HSE12s run on hafnium tantalum tungsten carbide HfTa₃WC₅ (I4mm), (110) surface, 4.5 Å thick (remark: doubtful) finished: N(E) within ~0.2 eV of E_F = 0.363 states/eV per atom
r2SCAN run on Sc3AgIn2 (P-3m1), (10-10) surface, 12.8 Å film finished: N(E) within ~0.2 eV of E_F = 0.804 states/eV per atom
MS0 run on Y3Ni2Zn (P4/mmm) finished: N(E) within ~0.2 eV of E_F = 0.708 states/eV per atom
MS0 run on Ta4WC5 (I4/mmm), (110) surface, 8.8 Å film finished: N(E) within ~0.2 eV of E_F = 0.380 states/eV per atom
HISS run on Co2Pt, (001) film, about 11 Å thick, with Fe for the outermost Co (remark: doubtful: the cells may be in different spin or electronic states, so their differences needn't come from the stated change) finished: N(E) within ~0.2 eV of E_F = 0.270 states/eV per atom, spin polarisation of the electronic states near the Fermi level = -12.94 %, maximum atom-resolved spin moment = 3.453 Bohr magnetons
r²SCAN+rVV10 run on (101̄0)-oriented intermetallic Ti₂Pt₃Cu₃ surface (R32), 8.1 Å thick finished: N(E) within ~0.2 eV of E_F = 0.583 states/eV per atom
HSE06 run on Al₂GaPAs₂ (Immm) finished: N(E) within ~0.2 eV of E_F = 0.307 states/eV per atom
LDA run on Cu4Zn4Al (I4/mmm) finished: N(E) within ~0.2 eV of E_F = 0.228 states/eV per atom
HSE06 run on LaIrRhAs2 (P4/nmm) finished: N(E) within ~0.2 eV of E_F = 0.445 states/eV per atom
HSE06 run on La₂SbSe (R3̄m) finished: N(E) within ~0.2 eV of E_F = 0.350 states/eV per atom, mean Fermi velocity ⟨v_F⟩ = 7.132 10⁵ m/s
optB86b-vdW run on (0001)-oriented intermetallic MgGa₂ surface (P6₃/mmc), 6.8 Å thick (remark: doubtful: the cells may differ in a second way, such as a distortion that only some of them made, so their differences needn't come from the stated change) finished: N(E) within ~0.2 eV of E_F = 0.391 states/eV per atom
MS-PBEl run on tantalum molybdenum arsenide TaMoAs₂ (P3̄m1) finished: N(E) within ~0.2 eV of E_F = 0.419 states/eV per atom, mean Fermi velocity ⟨v_F⟩ = 4.576 10⁵ m/s